First-principles data

Within RPBE ΔSCF on r2SCAN+rVV10 geometries, a surface Ni atom (bonded to H and 4 Si, and to Si of the adsorbate; 0.1 Å above the adsorbate-free surface's top heavy atom) beside reacted SiH3 (split into SiH2 (on Ni and Si) and H (on Si)) on bare NiSi(010), in the setting Pnma, whose b is the shortest axis (coverage 0.89 per nm²) (remark: its lab check passed, but had no case like this; the thin slab distorts; the surface is metastable, as it has a lower form; other products may be lower) is found to have a nickel 2p3/2 core-electron binding energy shift (ΔCEBE) from the same level in the substrate of -0.68 eV.